| Crystal | Symmetry | Functional | Result |
|---|---|---|---|
| NaAgSn2Br6 | R3 | r2SCAN+rVV10 | Ag–Br nearest-neighbor distance 2.78 Å; Sn–Br nearest-neighbor distance 2.83 Å; Na–Br nearest-neighbor distance 2.86 Å |
| RbNiThS3 | Cmcm | r2SCAN+rVV10 | Ni–S nearest-neighbor distance 2.31 Å; Th–S nearest-neighbor distance 2.76 Å; Rb–S nearest-neighbor distance 3.35 Å |
| Y2Ni4RhGe3 | P-4m2 | r2SCAN | Ni–Ge nearest-neighbor distance 2.31 Å; Ni–Rh nearest-neighbor distance 2.43 Å; Y–Ni nearest-neighbor distance 3.00 Å |
| Mg3MnIr2 | Fd-3m | r2SCAN | Mn–Ir nearest-neighbor distance 2.55 Å; Mg–Ir nearest-neighbor distance 2.79 Å |
| SrMgAu11 | C2/m | r2SCAN | Mg–Au nearest-neighbor distance 2.73 Å; first-neighbor distance r(Au–Au) 2.76 Å; Sr–Au nearest-neighbor distance 3.29 Å |
| Ru2GeP | P21/c | r2SCAN | Ru–P nearest-neighbor distance 2.37 Å; Ru–Ge nearest-neighbor distance 2.49 Å |
| MgNiF4 | Cmmm | r2SCAN+U | Mg–F nearest-neighbor distance 1.98 Å; Ni–F nearest-neighbor distance 2.00 Å |
| Cd4GeSe6 | Cc | r2SCAN+rVV10 | Ge–Se nearest-neighbor distance 2.32 Å; Cd–Se nearest-neighbor distance 2.64 Å |
| Sc2CuGe | P21/m | r2SCAN | Cu–Ge nearest-neighbor distance 2.53 Å; Sc–Cu nearest-neighbor distance 2.74 Å |
| NiIr | Cm | r2SCAN | Ni–Ir nearest-neighbor distance 2.54 Å |
| ScCoRuSi | F-43m | r2SCAN | Co–Si nearest-neighbor distance 2.57 Å; Sc–Co nearest-neighbor distance 2.57 Å; Sc–Ru nearest-neighbor distance 2.57 Å |
| SnNb6S8 | P-3 | r2SCAN | Nb–S nearest-neighbor distance 2.47 Å; Sn–S nearest-neighbor distance 3.17 Å |
| C15H11NOS2 | P-1 | r2SCAN+rVV10 | C–H nearest-neighbor distance 1.08 Å; C–O nearest-neighbor distance 1.22 Å; C–N nearest-neighbor distance 1.30 Å; first-neighbor distance r(C–C) 1.38 Å; C–S nearest-neighbor distance 1.72 Å |
| Rb2TeS2 | Cmc21 | r2SCAN+rVV10 | Te–S nearest-neighbor distance 2.43 Å; Rb–S nearest-neighbor distance 3.37 Å |
| Sr2PmPaS6 | P21/c | r2SCAN+rVV10 | Pa–S nearest-neighbor distance 2.62 Å; Pm–S nearest-neighbor distance 2.78 Å; Sr–S nearest-neighbor distance 2.97 Å |
| GdPtSn | Pnma | r2SCAN | Pt–Sn nearest-neighbor distance 2.69 Å; Gd–Pt nearest-neighbor distance 3.04 Å |